{"compound": "O15 P5 Pb2 Rb1", "space_group": "Pc, no. 7", "method": "r2SCAN shifted to the HSE06 gap", "refractive index at long wavelengths": 1.71, "electronic permittivity": 2.91, "refractive index at 589 nm": 1.73, "birefringence at long wavelengths": 0.011, "birefringence at 589 nm": 0.012, "Abbe number": 50}
{"compound": "Cs2MoI2Cl4", "space_group": "I4/mmm", "method": "r2SCAN+U+rVV10", "electrons per atom (filled shells, Cs 5p)": 6.0, "band centre from the valence band top (filled shells, Cs 5p) [eV]": -6.98, "electrons per atom (filled shells, Mo 4d)": 4.5, "band centre from the valence band top (filled shells, Mo 4d) [eV]": -3.40, "electrons per atom (filled shells, I 5p)": 5.4, "band centre from the valence band top (filled shells, I 5p) [eV]": -0.85}
{"compound": "Hf2 In1 Zn1", "space_group": "P4/mmm, no. 123", "method": "r²SCAN", "shear modulus [GPa]": 47.7, "Young's modulus [GPa]": 125, "Poisson ratio": 0.31, "density [g/cm³]": 11.4, "hydrostatic bulk modulus [GPa]": 111, "universal anisotropy index": 0.77}
{"compound": "Ir3 La2 Pd1 Sn4", "space_group": "P-4m2, no. 115", "method": "r²SCAN", "density [g/cm³]": 10.7}